| Crystal | Case | Theory | Remark | Result |
|---|---|---|---|---|
| amorphous ternary oxide containing gallium and zinc in a mole ratio of 1 to 2 | Ga atom (bonded to 4 O at 1.82 to 1.94 Å), no defects, quench #4 | r2SCAN with semicore states | such values missed their lab check; a learned potential made the glass | C_Q (e²qQ/h) of ⁷¹Ga 26.7 MHz |
| amorphous ternary oxide containing gallium and zinc in a mole ratio of 2 to 1 | Ga atom (bonded to 4 O at 1.81 to 1.87 Å) (the 4th highest in coupling of 4 such), no defects, quench #6 | LAK on r2SCAN geometries | such values missed their lab check; a learned potential made the glass | C_Q (e²qQ/h) of ⁷¹Ga -14.8 MHz |
| amorphous ternary oxide containing indium and gallium in a mole ratio of 1 to 5 | Ga atom (bonded to 4 O at 1.83 to 1.88 Å) (the lower in coupling of 2 such), no defects, quench #6 | LAK on r2SCAN geometries | such values missed their lab check; a learned potential made the glass | C_Q (e²qQ/h) of ⁷¹Ga 12.9 MHz |
| amorphous Ga2O3 | Ga atom (bonded to 5 O; 3.26 Å from the defect) at interstitial H (charge -1; as a hydroxyl; nearest metals Ga at 2.4 Å, Ga at 2.5 Å, Ga at 2.7 Å, Ga at 3.3 Å and Ga at 3.3 Å) | HSE06 on r2SCAN geometries | such values missed their lab check; a learned potential made the glass; metals trap two of the electrons; includes a lasting rearrangement of the glass | C_Q (e²qQ/h) of ⁷¹Ga 11.5 MHz |
| a-In–Ga–Zn–O with cation ratio In:Ga:Zn = 3:2:1 | Ga atom (bonded to 4 O at 1.88 to 1.90 Å), no defects, quench #5 | LAK on r2SCAN geometries | such values missed their lab check; a learned potential made the glass | C_Q (e²qQ/h) of ⁷¹Ga 12.7 MHz |
| InGaZnO₄ with an amorphous structure | Ga atom (with a share of the trapped electrons; neighbours O at 1.89 and 1.95 Å; H at 1.62 Å; nearest metal In at 2.61 Å; 1.59 Å from the defect) at an O vacancy with one H 2.6 Å away (charge -1; as H on metal; the missing O was bonded to 1 In, 1 Ga and 1 Zn; the metals nearest to the vacant site are In at 1.5 Å, Ga at 1.6 Å, Ga at 2.6 Å, Ga at 3.5 Å and Ga at 3.6 Å) | HSE06 on r2SCAN geometries | such values missed their lab check; a learned potential made the glass; the structure isn't a minimum in HSE06; metals trap two of the electrons, and in HSE06 such forms are almost never as stable as charge +1 | C_Q (e²qQ/h) of ⁷¹Ga -23.8 MHz; asymmetry parameter η of the electric field gradient tensor 0.81 |
| a-In–Ga–Zn–O with cation ratio In:Ga:Zn = 1:4:1 | Ga atom (bonded to 4 O; 3.32 Å from the defect) at interstitial H (charge +1; as a hydroxyl; nearest metals Ga at 2.4 Å, In at 2.8 Å, Ga at 2.8 Å, Ga at 3.0 Å and In at 3.1 Å) | LAK on r2SCAN geometries | such values missed their lab check; a learned potential made the glass | C_Q (e²qQ/h) of ⁷¹Ga 20.3 MHz |
| amorphous In-Ga oxide (In:Ga = 1:2) | Ga atom (bonded to 4 O; 3.51 Å from the defect) at an O vacancy with one H 3.4 Å away (charge +1; as H on metal; the missing O was bonded to 1 In and 3 Ga; the metals nearest to the vacant site are Ga at 1.8 Å, Ga at 2.0 Å, Ga at 2.2 Å, In at 2.7 Å and Ga at 3.3 Å) | LAK on r2SCAN geometries | such values missed their lab check; a learned potential made the glass; the sign means little, as η is near 1 | C_Q (e²qQ/h) of ⁷¹Ga -9.7 MHz |
| amorphous In-Ga-Zn oxide (In:Ga:Zn = 4:1:1) | Ga atom (bonded to 5 O; 3.70 Å from the defect) at an O vacancy with one H 3.2 Å away (charge -1; as H on metal; the missing O was bonded to 2 In, 1 Ga and 1 Zn; the metals nearest to the vacant site are Ga at 1.5 Å, In at 1.9 Å, In at 2.1 Å, Ga at 3.7 Å and In at 3.8 Å) | r²SCAN | such values missed their lab check; a learned potential made the glass; it may ionize in a larger cell; metals trap two of the electrons, and in HSE06 such forms are almost never as stable as charge +1; includes a lasting rearrangement of the glass | C_Q (e²qQ/h) of ⁷¹Ga -19.1 MHz; asymmetry parameter η of the electric field gradient tensor 0.67 |
| amorphous ternary oxide containing indium and gallium in a mole ratio of 1 to 1 | Ga atom (bonded to 4 O; 2.87 Å from the defect) at an O vacancy (charge +2; the missing O was bonded to 3 Ga; nearest metals Ga at 2.2 Å, Ga at 2.2 Å, Ga at 2.8 Å, Ga at 2.9 Å and Ga at 3.5 Å) | HSE06 on r2SCAN geometries | such values missed their lab check; a learned potential made the glass | C_Q (e²qQ/h) of ⁷¹Ga 8.1 MHz |
| amorphous ternary oxide containing indium and gallium in a mole ratio of 2 to 1 | Ga atom (with a share of the trapped electrons; neighbours O at 1.88, 1.90 and 1.94 Å; nearest metal Ga at 2.55 Å; 1.68 Å from the defect) at an O vacancy (charge 0; the missing O was bonded to 2 In and 2 Ga; nearest metals Ga at 1.6 Å, Ga at 1.7 Å, In at 2.6 Å, In at 2.8 Å and Ga at 3.4 Å) | r²SCAN | such values missed their lab check; a learned potential made the glass; includes a lasting rearrangement of the glass; the sign means little, as η is near 1 | C_Q (e²qQ/h) of ⁷¹Ga 17.7 MHz; asymmetry parameter η of the electric field gradient tensor 0.97 |
| amorphous Ga-Zn oxide (Ga:Zn = 5:1) | Ga atom (bonded to 4 O; to 5 O without the defect; 2.70 Å from the defect) at an O vacancy (charge +2; the missing O was bonded to 3 Ga; nearest metals Ga at 2.0 Å, Ga at 2.1 Å, Ga at 2.7 Å, Ga at 2.9 Å and Ga at 3.3 Å) | LAK on r2SCAN geometries | such values missed their lab check; a learned potential made the glass; includes a lasting rearrangement of the glass; the sign means little, as η is near 1 | C_Q (e²qQ/h) of ⁷¹Ga -16.8 MHz |
| amorphous ternary oxide containing gallium and zinc in a mole ratio of 1 to 1 | Ga atom (bonded to 4 O; 3.51 Å from the defect) at an O vacancy holding two H (charge +2; as one H on metal and a hydroxyl; the missing O was bonded to 2 Ga and 1 Zn; nearest metals Ga at 1.9 Å, Ga at 1.9 Å, Ga at 3.5 Å, Zn at 3.8 Å and Ga at 3.8 Å) | LAK on r2SCAN geometries | such values missed their lab check; a learned potential made the glass; includes a lasting rearrangement of the glass | C_Q (e²qQ/h) of ⁷¹Ga -17.7 MHz |
| a-In–Ga–Zn–O with cation ratio In:Ga:Zn = 2:3:1 | Ga atom (bonded to 5 O; 3.59 Å from the defect) at an O vacancy (charge 0; the missing O was bonded to 1 In, 2 Ga and 1 Zn; nearest metals In at 1.6 Å, Ga at 1.7 Å, Ga at 2.3 Å, Zn at 2.8 Å and Ga at 3.4 Å) | LAK on r2SCAN geometries | such values missed their lab check; a learned potential made the glass | C_Q (e²qQ/h) of ⁷¹Ga 12.5 MHz |
| a-In–Ga–Zn–O with cation ratio In:Ga:Zn = 1:2:1 | Ga atom (bonded to 4 O; 3.60 Å from the defect) at an O vacancy holding one H (charge +1; as H on metal; the missing O was bonded to 1 In and 2 Ga; nearest metals Ga at 1.6 Å, Ga at 2.8 Å, In at 2.8 Å, In at 2.9 Å and Zn at 3.2 Å) | HSE06 on r2SCAN geometries | such values missed their lab check; a learned potential made the glass | C_Q (e²qQ/h) of ⁷¹Ga 33.0 MHz |
| a-In–Ga–Zn–O with cation ratio In:Ga:Zn = 2:1:2 | Ga atom (bonded to 4 O; 3.57 Å from the defect) (the lower in coupling of 2 such) at an O vacancy (charge 0; the missing O was bonded to 2 In and 1 Zn; nearest metals In at 1.7 Å, In at 1.9 Å, Zn at 2.0 Å, Zn at 2.9 Å and Ga at 3.6 Å) | LAK on r2SCAN geometries | such values missed their lab check; a learned potential made the glass | C_Q (e²qQ/h) of ⁷¹Ga -16.4 MHz |